SevenNet-l3i5+D3(BJ) (machine-learned potential) predicts that orthorhombic Ba2 O9 Sr1 Ti3 in Pmm2 has a lowest zone-center optical phonon frequency (negative if imaginary) of -100.1 1/cm. DFT-PBEsol predicts that tetragonal Hf1 O7 Sr3 Ti1 in I4mm has a volume per atom of 13.7 Å³ per atom. PET-OMat-S (machine-learned potential) predicts that a nanosheet of Nb1 S1 Se1 (+2% in-plane biaxial strain) has a ΔE vs. the undeformed cell of 9.376 meV/atom and a mean in-plane stress (σxx + σyy)/2 (negative in compression) of 2.068 N/m. AM05 predicts that hexagonal C2 Hf1 Si1 in P63mc has a reciprocal of the direction-averaged inverse hole effective mass of 1.309 m_e.